Simulation summary

Q: What does GGA-PBEsol give for substitutional Bi on the Ta site at the 1/2⟨111⟩ 71° mixed dislocation in Ta (Im-3m) (Burgers vector 1/2⟨111⟩, line along ⟨111⟩, glide plane (110), one defect per 8.5 Å of line)?
A: The dNN(Bi) at the dislocation core is 2.91 Å, the net charge of Bi at the dislocation core from Löwdin population analysis is -0.06 e, the distance of the lowest-energy site from the dislocation core centre is 2.4 Å and the excess Voronoi volume of its most stable site in the clean dislocation core is 9.8 %.